Calculated properties

According to r²SCAN, a slab cut parallel to the (100) plane of HfCuSi2 (approximately 7 Å thick, with Au on the outermost Cu sites) has an electronic DOS in a window of about ±0.2 eV centered on the Fermi energy of 0.490 states/eV per atom. According to GGA-PBEsol, the CeCuOS(100) surface (space group P4/nmm) (t_film = 5.8 Å) has an electronic DOS in a window of about ±0.2 eV centered on the Fermi energy of 1.646 states/eV per atom, a degree of spin polarisation around EF of 92.29 % and a largest local spin magnetic moment μ_spin of 0.780 μ_B. At the r²SCAN level, Ba2Sr2O3 (space group Cmm2) shows an isotropic aggregate VS of 1.704 km s⁻¹ and a Debye temperature from elastic constants of 185.7 K. At the LDA level, MgPt4Ni4 (space group I4/mmm) shows an electronic DOS in a window of about ±0.4 eV centered on the Fermi energy of 1.492 states/eV per atom, a degree of spin polarisation around EF of -10.08 % and a largest local spin magnetic moment μ_spin of 0.172 μ_B. According to r²SCAN, a neutral vacancy on the Te sublattice (site 2 of 7) in HgZn6Te7 (space group P1) (28-atom simulation cell, with respect to the elemental phases) has a defect formation enthalpy ΔHf of 3.29 eV. According to MS2, Bi on the Ge site (next to 3 Ge and 1 Si) in ordered Ge0.25Si0.75 (space group Pm) (1 out of 8) (remark: doubtful: it includes the strain energy of another functional's geometry) has a substitutional energy of 1.70 eV. At the SG4 level, Sr2Ag3Zn4Sn (space group C222) shows an electronic DOS in a window of about ±0.4 eV centered on the Fermi energy of 0.452 states/eV per atom. At the LDA level, a neutral vacancy on the Mo sublattice (site 3 of 3) in Ta6Mo5Co (space group Immm) (24-atom simulation cell, with respect to the elemental phases) (remark: doubtful: it includes the strain energy of another functional's geometry) shows a defect formation enthalpy ΔHf of 3.43 eV.